First-principles data

Calculations on InSb:Bi (F-43m, N_Bi = 2.3×10²⁰ cm⁻³, 1.56% of Sb sites) (periodic array of neutral dopants, at the undoped r2SCAN+rVV10 lattice, no spin-orbit coupling) with r²SCAN (remark: not checked against measurements) yield a number of mobile carriers per dopant in the bands of the host of 0.00.